* Cd2Zn2S3Se (P3m1), (0001)-plane biaxial strain: +1.5%, cell clamped out of plane: r2SCAN+rVV10 energy relative to the unstrained structure 4.560 meV atom⁻¹, half-trace of the in-plane stress tensor (compression negative) 2.063 GPa
* GeSi2O6 (C2), (100) plane strained biaxially by -1.5%: rigid-ion Morse (force field) energy relative to the unstrained structure 1.295 meV atom⁻¹, half-trace of the in-plane stress tensor (compression negative) -1.056 GPa
* cuprous sulfide (P43212), uniaxial strain ε = +0.5% along [110]: DFT-r2SCAN energy relative to the unstrained structure 0.085 meV atom⁻¹, uniaxial stress (tension positive) 0.377 GPa
* TaNbN2 (Ama2), +0.8% biaxial strain in the (100) plane: DFT-PBE energy relative to the unstrained structure 3.104 meV atom⁻¹, half-trace of the in-plane stress tensor (compression negative) 5.839 GPa
* zirconium(IV) sulfide (P-3m1), (0001)-plane biaxial strain: -2.25%, cell clamped out of plane: PBE+D3(BJ) energy relative to the unstrained structure 12.14 meV atom⁻¹, half-trace of the in-plane stress tensor (compression negative) -4.039 GPa
* Al2SeS (P-6m2), (0001) plane strained biaxially by -1.6%: PBE+D3(BJ) energy relative to the unstrained structure 5.088 meV atom⁻¹, half-trace of the in-plane stress tensor (compression negative) -2.119 GPa
* SbVC2, nanosheet, biaxial strain ε∥ = +2.4%: PET-MAD-S 1.6 (machine-learned potential) energy relative to the unstrained structure 19.71 meV atom⁻¹, average in-plane stress (tensile positive) 5.176 N/m
* Zn2SeTe (R3m), uniaxial strain ε = -1% along [0001]: Stillinger-Weber (force field) energy relative to the unstrained structure 0.748 meV atom⁻¹, uniaxial stress (tension positive) -0.946 GPa
* BST50 (P4/mmm), uniaxial strain ε = +0.75% along [001]: rigid-ion Morse (force field) energy relative to the unstrained structure 0.309 meV atom⁻¹, uniaxial stress (tension positive) 1.068 GPa
* MgCdSSe (P3m1), (10-10) plane strained biaxially by +1.2%: PET-OMAD-S (machine-learned potential) energy relative to the unstrained structure 1.536 meV atom⁻¹, half-trace of the in-plane stress tensor (compression negative) 0.822 GPa
* Bi3SbTe6, nanosheet, biaxial strain ε∥ = +1.6%: MS2 energy relative to the unstrained structure 3.405 meV atom⁻¹, average in-plane stress (tensile positive) 1.095 N/m
* Mo2SSe3, nanosheet, +1% in-plane uniaxial strain perpendicular to the shortest lattice vector: GFN1-xTB (tight binding) energy relative to the unstrained structure 0.741 meV atom⁻¹, uniaxial stress as force per unit width (positive for tension) 0.727 N/m
* wurtzite gallium(III) phosphide, (11-20) plane strained biaxially by +1.5%: DFT-PBEsol energy relative to the unstrained structure 4.858 meV atom⁻¹, half-trace of the in-plane stress tensor (compression negative) 2.700 GPa
* boron suboxide (R-3m), uniaxial strain ε = -3% along [0001]: DFT-PBEsol energy relative to the unstrained structure 9.869 meV atom⁻¹, uniaxial stress (tension positive) -14.39 GPa
* zinc metastannate (R32), (0001) plane strained biaxially by -2.4%: PET-OMAD-S (machine-learned potential) energy relative to the unstrained structure 13.00 meV atom⁻¹, half-trace of the in-plane stress tensor (compression negative) -7.684 GPa
* MgZnSi2O6 (Cm), +1% biaxial strain in the (100) plane: DFT-PBEsol energy relative to the unstrained structure 1.864 meV atom⁻¹, half-trace of the in-plane stress tensor (compression negative) 3.058 GPa
* vanadium chromium tantalum carbide (V2CrTa3C6) (C2/m), (100)-plane biaxial strain: +2.4%, cell clamped out of plane: PET-OMat-S (machine-learned potential) energy relative to the unstrained structure 21.82 meV atom⁻¹, half-trace of the in-plane stress tensor (compression negative) 13.92 GPa
* Si5C3Ge2 (Imm2), (001) plane strained biaxially by +3%: PET-OMat-S (machine-learned potential) energy relative to the unstrained structure 15.94 meV atom⁻¹, half-trace of the in-plane stress tensor (compression negative) 5.947 GPa
* magnesium zinc chloride (Mg2ZnCl6) (C2/m), (100) plane strained biaxially by +2%: SevenNet-0+D3(BJ) (machine-learned potential) energy relative to the unstrained structure 2.328 meV atom⁻¹, half-trace of the in-plane stress tensor (compression negative) 0.790 GPa
* TaRu3 (Pm-3m), +0.5% uniaxial strain along [110]: DFT (LDA) (remark: doubtful: the k-mesh, or the interpolation on it, may be too coarse) energy relative to the unstrained structure 0.351 meV atom⁻¹, uniaxial stress (tension positive) 1.970 GPa
* Al3AsSb2 (P3m1), +1.5% uniaxial strain along [11-20]: PET-OMat-S (machine-learned potential) energy relative to the unstrained structure 1.439 meV atom⁻¹, uniaxial stress (tension positive) 1.118 GPa
* SnGe10Si (Pm), +1.5% shear strain between [001] and [010]: PET-OMAD-S (machine-learned potential) energy relative to the unstrained structure 0.547 meV atom⁻¹, shear stress σs 0.486 GPa
* Al2Ga4P3As3 (P1), uniaxial strain ε = -3% along [010]: PET-MAD-S 1.6+D3(BJ) (machine-learned potential) energy relative to the unstrained structure 7.016 meV atom⁻¹, uniaxial stress (tension positive) -3.518 GPa
* platinum iridium silicide (PtIrSi2) (Pmn21), (001) plane strained biaxially by +1%: PET-OMat-S (machine-learned potential) energy relative to the unstrained structure 3.256 meV atom⁻¹, half-trace of the in-plane stress tensor (compression negative) 3.488 GPa
* NiFe intermetallic (C2/m), ε = +1.6% along [001], all other strain components zero: PET-OMat-S (machine-learned potential) energy relative to the unstrained structure 2.608 meV atom⁻¹, uniaxial stress (tension positive) 4.609 GPa
* Sc6InAlN8 (Pmmm), +1.5% uniaxial strain along [100]: PET-OMat-S+D3(BJ) (machine-learned potential) energy relative to the unstrained structure 2.798 meV atom⁻¹, uniaxial stress (tension positive) 5.364 GPa
* potassium tantalum niobium oxide (K3Ta2NbO9) (P4/mmm), (110) plane strained biaxially by +2%: MACE-MPA-0 (machine-learned potential) energy relative to the unstrained structure 10.80 meV atom⁻¹, half-trace of the in-plane stress tensor (compression negative) 6.386 GPa
* In2GaP2As (P3m1), +3% biaxial strain in the (10-10) plane, other dimensions held: DFT-PBEsol energy relative to the unstrained structure 19.86 meV atom⁻¹, half-trace of the in-plane stress tensor (compression negative) 4.137 GPa
* beta-quartz silicon dioxide, (0001) plane strained biaxially by -3%: PET-OMat-S (machine-learned potential) energy relative to the unstrained structure 11.35 meV atom⁻¹, half-trace of the in-plane stress tensor (compression negative) -4.295 GPa
* magnesium zinc oxide (Mg2ZnO3) (P-3m1), uniaxial strain ε = -3% along [0001]: SevenNet-0 (machine-learned potential) energy relative to the unstrained structure 6.468 meV atom⁻¹, uniaxial stress (tension positive) -6.943 GPa
* molybdenum indium sulfide (Mo6InS8) (R-3), (0001) plane strained biaxially by -2.25%: DFT-PBEsol energy relative to the unstrained structure 4.281 meV atom⁻¹, half-trace of the in-plane stress tensor (compression negative) -1.725 GPa
* Lu4Ti3O12 (R-3), -1% biaxial strain in the (0001) plane: DFT-r2SCAN energy relative to the unstrained structure 3.182 meV atom⁻¹, half-trace of the in-plane stress tensor (compression negative) -4.239 GPa